crystal; space group; method; result
W7Zr; Im-3m; r²SCAN; "density 17.44 g cm⁻³; energy above the convex hull of competing phases 99 meV per atom; cohesion energy 7.63 eV per atom; density of states at the Fermi level 0.36 per eV per atom"
stannite-type ZnCu2SiTe4; -; AMSET without the carriers' screening of phonons (r²SCAN's bands fitted to HSE06's, with spin-orbit coupling); "ratio of POP to total scattering rate for holes in the pristine crystal at room temperature 92 %; AMSET p-type PF_best/PF_worst at room temperature and the optimal doping for the best axis 1.1; AMSET best-axis power factor S²σ at optimal hole doping at room temperature 21.4 μW/(cm K²); AMSET-predicted p-type electrical conductivity at a carrier density of 10¹⁹ cm⁻³ and T = 300 K 237 S/cm; μ_p from AMSET at room temperature and 10¹⁹ holes/cm³ 148 cm²/(V s)"
orthorhombic InS; -; AMSET without the carriers' screening of phonons (r²SCAN's bands fitted to HSE06's, with spin-orbit coupling); "electron mobility at 600 K (AMSET) 41 cm²/(V s); peak n-type thermoelectric power factor S²σ at 600 K from AMSET 7.0 μW/(cm K²); thermoelectric power from AMSET for 10¹⁹ electrons/cm³ at 600 K -289 uV/K; peak n-type ZT at 600 K with an assumed lattice thermal conductivity 0.33; μ_e (AMSET, 600 K, second-best axis) 28 cm²/(V s); electron POP scattering rate at 600 K (undoped crystal) 126.2 per ps"
MgCa3Se4; Cmmm; r²SCAN+rVV10; volume 24.4 A^3/atom